First-principles data

Crystal  Case  Theory  Remark  Voronoi spin population of the atom [electrons]
Si (elemental silicon)  Zn–C complex (Zn_{Si}–Cᵢ), charge -1, spin 1/2, about C2v symmetry, nucleus: Si with 1 Zn at 2.29 Å and 3 Si at 2.32 to 2.33 Å, 3.5 Å from the atom with the most spin, mean of 2 alike  DD-PBE0 on HSE06 geometries  a lower, rearranged state exists  0.038